First-principles data

1. bare TiN(100) slab, reaction [C6H6N]* + Ru(chd)(CO)3 → [C6H6N]Ru(chd)(CO)2* + CO (Ru(chd)(CO)3 = tricarbonyl(1,3-cyclohexadiene)ruthenium) at a full inhibitor layer of aniline (bound by aniline → C6H6N* + ½ H2; 4.5 per nm²), A = 1.78 nm², P = 10 Pa: transition-state theory on rev-vdW-DF2//r²SCAN+rVV10 (remark: not checked against measurements; from a constrained structure, not a true saddle; with estimated vibrations) log10 of the rate constant of the reaction from the adsorbed state in s⁻¹ (250 °C) -36.8